First-principles data

Hf4N2O5 (I4cm) was studied in MACE-MPA-0 (machine-learned potential), where its wavenumber of the lowest-lying optical phonon at the Brillouin zone centre (negative if imaginary) equals 89.07 cm⁻¹. Within DFT-PBEsol, Au2MgS4Si (I-42m) is found to have a wavenumber of the lowest-lying optical phonon at the Brillouin zone centre (negative if imaginary) of -43.99 cm⁻¹.